A sheet of VPt2S4Te2 [C2/m] (2 layers) was studied in DFT (r2SCAN), where its density of states within about 0.2 eV of the Fermi level equals 0.130 states/eV per atom and its largest spin moment on one atom equals 1.411 μB.